DFT results

1. Ba2ScUS6 [P2_1/c]: r2SCAN+rVV10 electron density of states mass 4.3 m_e, effective density of conduction states at 300 K 2.2e+20 per cm³, distance to the next conduction band of its spin 0.00 eV, hole density of states mass 27 m_e, effective density of valence states at 300 K 3.5e+21 per cm³, distance to the next valence band of its spin 0.00 eV
2. Cs3Rb4KCl8 [R-3m]: r2SCAN+rVV10 electron density of states mass 0.43 m_e, effective density of conduction states at 300 K 7.1e+18 per cm³, distance to the next conduction band 0.55 eV, hole mass 5.3 m_e, hole density of states mass 13 m_e, effective density of valence states at 300 K 1.2e+21 per cm³
3. BiMg2O2(PO4) [Cmcm]: r2SCAN meta-GGA electron density of states mass 2.3 m_e, effective density of conduction states at 300 K 9e+19 per cm³, distance to the next conduction band 0.96 eV, hole mass 2.3 m_e, hole density of states mass 8.9 m_e, effective density of valence states at 300 K 6.6e+20 per cm³
4. CsInGeCl6 [P312]: r2SCAN+rVV10 electron density of states mass 1.1 m_e, effective density of conduction states at 300 K 3e+19 per cm³, distance to the next conduction band 0.99 eV, hole mass 31 m_e, hole density of states mass 26 m_e, effective density of valence states at 300 K 3.4e+21 per cm³
5. C30H41KO6Si [R3m]: r2SCAN+rVV10 electron density of states mass 16 m_e, effective density of conduction states at 300 K 1.7e+21 per cm³, distance to the next conduction band 0.00 eV, hole density of states mass 14 m_e, effective density of valence states at 300 K 1.4e+21 per cm³, distance to the next valence band 1.60 eV
6. BaLaFeNbO6 [I-4]: r2SCAN+U electron density of states mass 4.7 m_e, effective density of conduction states at 300 K 2.5e+20 per cm³, distance to the next conduction band of its spin 0.08 eV, hole mass 7.2 m_e, hole density of states mass 13 m_e, effective density of valence states at 300 K 1.2e+21 per cm³
7. CaSnSi4O10 [P4/ncc]: r2SCAN meta-GGA electron density of states mass 0.86 m_e, effective density of conduction states at 300 K 2e+19 per cm³, distance to the next conduction band 0.21 eV, hole mass 18 m_e, hole density of states mass 19 m_e, effective density of valence states at 300 K 2.1e+21 per cm³
8. AcUS4 [C2/c]: r2SCAN+rVV10 electron density of states mass 3.8 m_e, effective density of conduction states at 300 K 1.9e+20 per cm³, distance to the next conduction band of its spin 0.05 eV, hole density of states mass 25 m_e, effective density of valence states at 300 K 3.2e+21 per cm³, distance to the next valence band of its spin 0.00 eV
9. BaMoO4 (barium molybdate) [C2/m]: r2SCAN meta-GGA electron density of states mass 8.5 m_e, effective density of conduction states at 300 K 6.2e+20 per cm³, distance to the next conduction band 0.00 eV, hole mass 15 m_e, hole density of states mass 11 m_e, effective density of valence states at 300 K 9.2e+20 per cm³
10. BaZn2(BO3)2 [P2_12_12_1]: r2SCAN meta-GGA electron density of states mass 0.48 m_e, effective density of conduction states at 300 K 8.3e+18 per cm³, distance to the next conduction band 0.84 eV, hole mass 18 m_e, hole density of states mass 20 m_e, effective density of valence states at 300 K 2.2e+21 per cm³
11. W3Se2S4 [P-6m2]: r2SCAN+rVV10 electron density of states mass 1.8 m_e, effective density of conduction states at 300 K 6.3e+19 per cm³, distance to the next conduction band 0.00 eV, hole mass 0.84 m_e, hole density of states mass 1.1 m_e, effective density of valence states at 300 K 3e+19 per cm³
12. PbInBr2Cl [Cmcm]: r2SCAN+rVV10 electron density of states mass 0.85 m_e, effective density of conduction states at 300 K 2e+19 per cm³, distance to the next conduction band 0.02 eV, hole mass 1.1 m_e, hole density of states mass 1.8 m_e, effective density of valence states at 300 K 6.3e+19 per cm³